r²SCAN predicts that intermetallic LiNi₄Zn₈ (I4/mmm, #139) has a bulk modulus K of 106 GPa. r²SCAN gives B2 CaCd (Pm3̄m, #221) a bulk modulus K of 35 GPa. r²SCAN predicts that intermetallic LiMg₂Ga (Fm3̄m, #225) has a bulk modulus K of 45 GPa. r²SCAN gives zinc beryllium selenide (Zn₃BeSe₄) (P4̄3m, #215) a bulk modulus K of 68 GPa. r²SCAN predicts that intermetallic TiCo₄Ga₃ (I4/mmm, #139) has a bulk modulus K of 178 GPa. r2SCAN+rVV10 gives barium calcium iodide (BaCaI₄) (P2/c, #13) a bulk modulus K of 21 GPa. r²SCAN predicts that intermetallic Sc₃MgIn₄ (I4/mmm, #139) has a bulk modulus K of 67 GPa. r²SCAN gives intermetallic TaNi₂Al₅ (I4/mmm, #139) a bulk modulus K of 154 GPa. r²SCAN gives fergusonite LuNbO4 (C2/c) a bulk modulus K of 162 GPa. r²SCAN predicts that B₂CLuNi₂ (I4/mmm, #139) has a bulk modulus K of 204 GPa. r²SCAN gives Hf2ZnN (P63/mmc) a bulk modulus K of 154 GPa. r²SCAN predicts that intermetallic Mo₂CuAl₅ (P4/mmm, #123) has a bulk modulus K of 158 GPa.